MVS run on Zr3S4Te2 in #156, (0001) biaxial strain, ε∥ = -3%, ε⊥ = 0 finished: density of states within about 0.2 eV of the Fermi level = 0.231 states/eV per atom
HISS run on Fe9Ge in #12, under 5 GPa pressure finished: density of states within about 0.2 eV of the Fermi level = 0.343 states/eV per atom, spin polarisation near the Fermi level = -43.51 %, largest spin moment on one atom = 2.964 μB